Computed values

At the r2SCAN on r2SCAN+rVV10 geometries level, a Cl atom (in Cl3Hf; bonded to Hf; Cl-Hf 2.37 Å) of the adsorbed product of the step HfCl4 → HfCl3* + Cl* on hydroxyl-free, siloxane-reconstructed α-quartz SiO2(0001) surface (coverage 0.70 per nm²) (remark: the product may have lower forms) shows a Q_Bader of Cl (ground state) of -0.63 e, an atoms-in-molecules (AIM) charge on Cl with the core vacancy present and its charge counted of 0.09 e and a gain in QTAIM electron population of the adsorbate due to the core hole (exaggerates the charge transfer) of 0.15.